Simulation summary

| crystal | system | functional | elastic constant C33 [GPa] | elastic constant C44 [GPa] | energy relative to the unstrained cell [meV/atom] | mean in-plane stress, positive in tension [GPa] | Poisson's ratio (Hill average) |
|---|---|---|---|---|---|---|---|
| delafossite silver indium oxide | -0.5% biaxial strain in the (0001) plane | PBEsol | 327.8 | 10.64 | 0.629 | -0.981 | 0.386 |